{"formula": "β-ZrSi", "sg": "Cmcm", "case": "(010) surface, 9.9 Å film", "xc": "DFT-PBE", "work function [eV]": 3.27}
{"formula": "CV2", "case": "(10-10) film, roughly 10 angstroms thick", "xc": "DFT-PBE", "work function [eV]": 3.00}
{"formula": "GeC (germanium carbide)", "sg": "R-3m, rhombohedral", "case": "(11-20) slab, 13.0 Å thick film", "xc": "DFT (LDA)", "work function [eV]": 4.70}
{"formula": "TiGe2", "case": "(010) film, about 11 Å thick, with Al for the outermost Ge", "xc": "DFT (LDA)", "work function [eV]": 4.59}
{"formula": "Hf4CN", "sg": "Cmmm, orthorhombic", "case": "(010) slab, 7.6 Å thick film", "xc": "DFT (LDA)", "work function [eV]": 3.02}
{"formula": "HfNi2Si2", "sg": "I4/mmm, tetragonal", "case": "(100) slab, 5.6 Å thick film", "xc": "DFT-r2SCAN", "work function [eV]": 4.69}
{"formula": "ordered W0.5Mo0.5Te2", "sg": "Pmn21, orthorhombic", "case": "sheet, 1 ML", "xc": "rev-vdW-DF2", "work function [eV]": 4.63}
{"formula": "YInN2", "sg": "I41/amd", "case": "(001) surface, 9.3 Å film", "xc": "DFT-PBEsol", "work function [eV]": 3.81}